First-principles data

hexagonal TaMo2B6 (P6/mmm, No. 191), under +1.5% shear between [11-20] and [1-100] | PBEsol | computed band gap E_g: 0.00 eV
hexagonal Ti6GaAs (P-6m2, No. 187), under biaxial strain of +2% in the (0001) plane | RPBE | computed band gap E_g: 0.00 eV